Calculated properties

cubic VH$_{2}$ (space group #225), in the TiH$_{2}$ lattice
functional: PBEsol
softest optical mode frequency at q = 0 (negative if unstable): 969.9 cm^-1

rhombohedral HfTi$_{4}$C$_{2}$N$_{3}$ (space group #160)
functional: PET-OMat-S (machine-learned potential)
volume: 10 A^3/atom

monoclinic Zn$_{2}$Al$_{5}$ (space group #12), biaxially strained by +1.5% in the (001) plane
functional: r2SCAN
lattice parameter along the a axis: 9.458 Å
b lattice parameter: 2.887 Å
c: 8.207 Å
D$_{calc}$: 3.959 g/cm3
average nearest-neighbor distance: 2.766 Å
shortest Al–X distance (X in the first shell): 2.775 Å

ZrCu2Hg (space group Fm-3m)
functional: PBE
electronic density of states near the Fermi level (within about 0.2 eV): 0.344 states/eV per atom
⟨v$_{F}$⟩: 5.567 10⁵ m/s
G$_{VRH}$: 48.34 GPa
polycrystalline Young's modulus (Hill): 128.1 GPa
stiffness matrix element C11: 156.4 GPa
stiffness matrix element C12: 105.2 GPa

hexagonal ordered Ta$_{0.5}$Nb$_{0.5}$N (space group #187), biaxially strained by +1.2% in the (10$\bar{1}$0) plane
functional: PBEsol
volume: 11 A^3/atom

orthorhombic MgAl$_{3}$B$_{8}$ (space group #69)
functional: r2SCAN
E$_{form}$: -0.1 eV per atom

orthorhombic In$_{2}$BN$_{2}$As (space group #44)
functional: PBE
remark: doubtful: it includes the strain energy of another functional's geometry
E$_{form}$: 0.0 eV per atom

tetragonal MgHfO$_{3}$ (space group #99)
functional: HSE06
computed E$_{g}$: 3.6 eV

rhombohedral PbSc$_{2}$B$_{2}$O$_{7}$ (space group #155)
functional: r2SCAN
lattice parameter along the a axis: 5.173 Å
c: 26.15 Å
D$_{calc}$: 3.541 g/cm3
average nearest-neighbor distance: 1.608 Å

monoclinic TaP$_{2}$ (space group #12)
functional: PBEsol
volume: 16 A^3/atom

K4Na4SiGe3As8 (space group C2), -2.4% biaxial strain in the (001) plane
functional: PBEsol+D3
conduction-band effective mass: 1.05 m_0

trigonal ReRu (space group #156), biaxially strained by -3% in the (0001) plane
functional: PET-OMat-S (machine-learned potential)
volume: 14 A^3/atom

ScAlN2 (space group P3m1), at 9 GPa
functional: PBE
lattice parameter along the a axis: 3.300 Å
c: 5.062 Å
D$_{calc}$: 3.477 g/cm3
average nearest-neighbor distance: 1.923 Å
shortest N–X distance (X in the first shell): 1.866 Å
d$_{max}$ from N to its first coordination shell: 2.130 Å

Hg2STe (space group R3m), on the lattice of Cd2STe
functional: PBEsol
electronic density of states near the Fermi level (within about 0.2 eV): 0.083 states/eV per atom
G$_{VRH}$: 12.13 GPa
polycrystalline Young's modulus (Hill): 33.83 GPa
stiffness matrix element C11: 74.45 GPa
stiffness matrix element C12: 42.75 GPa
stiffness matrix element C13: 40.67 GPa

WMoC2 (space group P63/mmc), +0.75% biaxial strain in the (0001) plane
functional: PBE
electronic density of states near the Fermi level (within about 0.2 eV): 0.298 states/eV per atom

Mg2CdZn5O8 (space group Cm), -0.5% biaxial strain in the (001) plane
functional: r2SCAN
conduction-band effective mass: 0.24 m_0